Simulation summary

orthorhombic AlIn₃Ga₂N₆ (#25), at 4 GPa
functional: AM05
remark: doubtful: the gap is so narrow that the bands may be inverted
directionally averaged hole effective mass (harmonic mean): 0.556 mₑ

trigonal Sn₃SSe₅ (#156)
functional: r2SCAN meta-GGA
directionally averaged hole effective mass (harmonic mean): 0.657 mₑ

MgZn2O3 (P3m1), at 12 GPa
functional: rev-vdW-DF2
remark: doubtful
directionally averaged hole effective mass (harmonic mean): 0.662 mₑ

Ba2InTaO6 (Fm-3m)
functional: LAK
remark: doubtful
directionally averaged hole effective mass (harmonic mean): 1.404 mₑ

KLaSn2O6 (P4/mmm)
functional: PBE+D3(BJ)
remark: doubtful
directionally averaged hole effective mass (harmonic mean): 2.211 mₑ

Cs2ZnSeSO6 (R-3m), +1% biaxial strain in the (0001) plane, other dimensions held
functional: DFT (PBEsol)
remark: doubtful
directionally averaged hole effective mass (harmonic mean): 7.274 mₑ

α-germanium telluride, +0.8% biaxial strain in the (11-20) plane
functional: DFT-LDA
directionally averaged hole effective mass (harmonic mean): 0.142 mₑ
E_strain: 1.021 meV atom⁻¹
average in-plane normal stress (+ tensile, − compressive): 0.773 GPa
expt.: GeTe (R3m): hole mass = 0.3 m_e (2e+20 carriers per cm³, density-of-states)

rhombohedral ordered GaTe₀.₅Se₀.₅ (#160)
functional: rVV10
remark: doubtful: the gap is so narrow that the bands may be inverted
directionally averaged hole effective mass (harmonic mean): 0.194 mₑ

Na6GeWO8 (P2), on the lattice of Na6SnWO8
functional: DFT (PBEsol)
remark: doubtful
directionally averaged hole effective mass (harmonic mean): 2.403 mₑ

HfSi3O8 (C2/m)
functional: DFT (PBE)
directionally averaged hole effective mass (harmonic mean): 1.579 mₑ

thortveitite (scandium disilicate) (#12)
functional: rev-vdW-DF2
directionally averaged hole effective mass (harmonic mean): 3.260 mₑ

monoclinic Sc₂InBN₄ (#8), -0.75% biaxial strain in the (010) plane
functional: RPBE
remark: doubtful: this method may have relaxed the cell to another structure than the given one
directionally averaged hole effective mass (harmonic mean): 1.164 mₑ
E_strain: 0.501 meV atom⁻¹
average in-plane normal stress (+ tensile, − compressive): -0.577 GPa